Simulation summary

Crystal; Space group; Method; Result
Y3BSe6; Cmc21; r2SCAN+rVV10; V/N 24.4 Å^3/atom
Bi2Sr5Te2S6; P-3m1; r2SCAN+rVV10; enthalpy of formation -1.76 eV atom⁻¹
Ga2CaBr6; R3; r2SCAN+rVV10 shifted to the HSE06 gap; "ordinary-ray index of refraction at a wavelength of 589 nm 1.97; refractive index n in the crystallographic c direction at λ = 589 nm 1.94"
CuNiS2; Pmn21; r²SCAN; "avg. Bader charge (Cu) 0.59 e; avg. Bader charge (Ni) 0.66 e; avg. Bader charge (S) -0.62 e"